According to DFT-PBEsol, a neutral Hf monovacancy (site 1 of 2) in ordered Hf0.75Zr0.25O2 (Pmm2) (cell size N_atoms = 24) has a mean outward shift of the defect site's first shell of neighbours of 0.133 Å and a largest shift of a host atom of 0.177 Å. According to DFT (LDA), the (11-20) surface of RuIr (P-6m2) (8.1 Å film) (remark: doubtful: it includes the strain energy of another functional's geometry) has a surface energy of 4.2 J/m2. According to hybrid DFT (HSE06), Sb2Ge2Se5 (P-3m1) has a calculated band gap of 0.5 eV. At the PBE0 level, a neutral Si vacancy in Y2GeSiO7 (Cm) (55-atom cell) shows a calculated gap between filled and empty levels of 3.810 eV, a net spin moment of the cell of 4 μB and a largest spin moment on one atom of 1.063 μB.